First-principles data

## reaction Si2H6* → 2 SiH3* on Ni/Si-terminated NiSi(111) precovered with 1.9 (Cp) per nm², 1.54 nm² cell
RPBE//rev-vdW-DF2 results
remark: not checked against measurements
energy of reaction with all species adsorbed separately: -1.46 eV

## SiClI$_2$(a) → SiI$_2$(a) + Cl(a) on Ti$_5$Si$_3$(0001)-Si/Ti
RPBE//rev-vdW-DF2 results
remark: not checked against measurements; the program warned about an electronic state
energy of reaction with all species adsorbed separately: -1.32 eV

## otherwise H-covered diamond(111) surface, reaction PH2* → PH* + H* (decomposition of an adsorbed fragment; the group's H moves to a surface C atom that is two bonds from its site) at two neighbouring top atoms (C-PH2 and bare C), 0.88 nm² cell
rev-vdW-DF2//r2SCAN+rVV10 results
remark: not checked against measurements
E$_{rxn}$: -0.81 eV

## (2×1)-reconstructed Si$_{0.5}$Ge$_{0.5}$(100) surface with each dimer atom terminated by one hydrogen atom, etch step H(g) → H (on the site's neighbour Ge), with the surface's Ge-Ge parted (the first reaction of H• near the Ge-Ge back bond of (*Ge)(*Si)GeH2; once the site has reacted with 1 H2), near the site: one Ge that starts bonded to Si at 2.39, Ge at 2.43, Ge at 2.44 and Ge at 2.45 Å, 1.22 nm² cell
RPBE//r2SCAN+rVV10 results
remark: not checked against measurements; one random arrangement of the alloy
ΔE$_{rxn}$ from isolated reactants to product: -0.81 eV

## H$_2$(ads) → 2 H(ads) on the Ru(10-15) surface with a preadsorbed dmpd coverage of 1.8 nm⁻², 1.69 nm² cell, dmpd: 2,4-dimethylpentadienyl
r2SCAN+rVV10//rev-vdW-DF2 results
remark: not checked against measurements; an adsorbed state may be short-lived; it may split as it lands
energy of reaction with all species adsorbed separately: -0.85 eV

## amorphous phase of InGaZnO$_4$, reaction Zn-O + HCl → Zn-Cl + H-O of one molecule with one Zn-O bond, at one 2.01 Å bond picked as typical, with the attacked Zn bonded to 4 O, and the leaving O to 2 Zn and 2 In at angles of 107°, 118° and 127° to the bond
r2SCAN on r2SCAN+rVV10 geometries results
remark: the same calculation in r2SCAN+rVV10 missed its lab check on reaction energies; a learned potential made the glass; other bonds change too; the search is unsure in glasses with a metal; the molecule falls apart with no barrier; includes a lasting rearrangement of the glass
energy of reaction from the separated gas molecule and glass, negative when energetically favored: 0.54 eV

## Si(100)-(2×1), with one Cl on each dimer atom, etch step F(g) → F (on the site's own Si), with the surface's Si-Si (the named bond) parted (the first reaction of F• near the Si-Si back bond of (*Si)2SiCl2; once the site has reacted with 1 Cl2), 1.18 nm² cell
HSE06-D3(BJ)//r2SCAN+rVV10 results
remark: not checked against measurements; includes the strain of a crowded layer; its electronic state is in doubt
reaction energy referenced to the separated reactants: -4.33 eV

## CHOH* → COH* + H* on Ir(100)
rev-vdW-DF2 results
remark: not checked against measurements
energy of reaction with all species adsorbed separately: -0.58 eV